Calculated properties

| formula | symmetry | theory | calculated band gap [eV] |
|---|---|---|---|
| ordered Zn0.4Cd0.6Se0.1S0.1Te0.8 | P1 | sX-LDA | 1.3 |
| IrN | F-43m | HSE06 | 0.0 |